We ran WC on YPd2Zn (space group P63/mmc) (remark: doubtful: it includes the strain energy of another functional's geometry) and found that its E_f is -0.79 eV atom⁻¹.
When K2SeCl4I2 (space group I4/mmm) is calculated with vdW-DF3-opt2, the E_f is -1.18 eV atom⁻¹.